First-principles data

With r2SCAN + transition-state theory, we obtain for H interstitial in amorphous Sn-Zn-O (Sn:Zn = 1:1) (model 2 (155 atoms/cell)) (remark: a learned potential made the glass; the activation energy is too high, to judge by measurements on In-Ga-Zn oxides) an activation energy of the defect diffusion coefficient, charge +1, 100–400 °C of 1.07 eV and an Arrhenius pre-exponential of the diffusivity as log10(D_0 in cm²/s), q = +1, T = 100–400 °C of -2.4.